Calculated properties

When a surface Ti atom (bonded to 6 O; 1.1 Å below the surface's top heavy atom; one of 6 alike) of bare rutile-phase TiO2 (110) substrate is calculated with r2SCAN ΔSCF on r2SCAN+rVV10 geometries (remark: less sure for a transition metal in a compound), the Ti 2p3/2 binding energy shift relative to the substrate peak is -0.54 eV, the initial-state term of ΔEB(Ti 2p3/2) relative to the substrate line is -0.75 eV and the ΔBE_final(Ti 2p3/2) vs. substrate peak is 0.21 eV.
When a surface Ti atom (bonded to 5 N, and to Cl of the adsorbate; 0.1 Å above the adsorbate-free surface's top heavy atom; one of 2 alike) beside reacted Cl2 (split into 2 × Cl (on Ti)) on bare TiN(100) (coverage 0.86 per nm²) is calculated with PBEsol ΔSCF on r2SCAN+rVV10 geometries (remark: its lab check passed, but had no case like this; other products may be lower), the Ti 2p3/2 binding energy shift relative to the substrate peak is 0.51 eV.
When a surface Ti atom (bonded to 8 Si, and to F of the adsorbate; level with the adsorbate-free surface's top heavy atom) beside intact adsorbed hexafluoroacetylacetone (enol) on bare C54-TiSi2(001) (coverage 0.64 per nm²) is calculated with RPBE ΔSCF on r2SCAN+rVV10 geometries (remark: its lab check passed, but had no case like this; the thin slab distorts; the surface is metastable, as it has a lower form), the Ti 2p3/2 binding energy shift relative to the substrate peak is 0.49 eV.
We ran r2SCAN ΔSCF on r2SCAN+rVV10 geometries on a Ti atom (bonded to 4 I, and to N of the surface) of intact adsorbed TiI4 on NH2- and NH-covered beta-phase Si3N4(0001) (6.0 and 6.0 per nm², respectively) (0.67 nm⁻² coverage) (remark: not checked against measurements; a bond of the surface opens; less sure, as electrons probably drifted into a level that the hole pulls down; less sure for a transition metal in a compound) and found that its core-level Ti 2p3/2 binding-energy shift (relative to Ti bonded to 4 I in gaseous titanium tetraiodide) is -3.04 eV and its final-state (screening) part of the Ti 2p3/2 shift (relative to Ti bonded to 4 I in gaseous titanium tetraiodide) is -1.12 eV.
When a Ti atom (in Cl3Ti; bonded to 3 Cl, and to 2 O of the surface) of reacted TiCl4 (split into Cl3Ti (on Al and O) and Cl (on Al)) on bare amorphous Al2O3 (coverage 0.90 per nm²) is calculated with r2SCAN ΔSCF on r2SCAN+rVV10 geometries (remark: not checked against measurements; one small patch, and a learned potential made the glass; other products may be lower; less sure, as electrons probably drifted into a level that the hole pulls down; less sure for a transition metal in a compound), the titanium 2p3/2 core-electron binding energy shift (ΔCEBE) from Ti bonded to 4 Cl in gaseous TiCl4 is -0.75 eV and the final-state contribution to the Ti 2p3/2 core-level shift relative to Ti bonded to 4 Cl in gas-phase TiCl4 is -1.15 eV.
When a Ti atom (bonded to 4 Cl, and to O and Ru of the surface) of intact adsorbed TiCl4 on Ru(0001), with a quarter layer of O in hcp hollows (2×2) (coverage 0.99 per nm²) is calculated with PBEsol ΔSCF on r2SCAN+rVV10 geometries (remark: not checked against measurements; partly dissociated, with a bond stretched by over 18%; at best metastable, as a reacted form is lower; a bond of the surface opens; less sure for a transition metal in a compound), the Ti 2p3/2 CLS relative to Ti coordinated to 4 Cl in an isolated TiCl4 molecule, with the pre-adsorption surface work function added is -3.97 eV.
When a Ti atom (bonded to 4 Cl, and to 2 Ir of the surface) of intact adsorbed TiCl4 on clean Ir(111) (0.98 nm⁻² coverage) is calculated with PBEsol ΔSCF on r2SCAN+rVV10 geometries (remark: not checked against measurements; less sure for a transition metal in a compound), the Ti 2p3/2 CLS relative to Ti coordinated to 4 Cl in an isolated TiCl4 molecule, with the pre-adsorption surface work function added is -3.77 eV.
We ran HSE06 ΔSCF on r2SCAN+rVV10 geometries on a Ti atom (bonded to 4 O) of gaseous tetraisopropoxotitanium (Ti(OiPr)4) (isolated molecule) (remark: less sure for a transition metal in a compound) and found that its titanium 2p3/2 core-electron binding energy shift (ΔCEBE) from Ti bonded to 4 Cl in gaseous TiCl4 is -2.48 eV.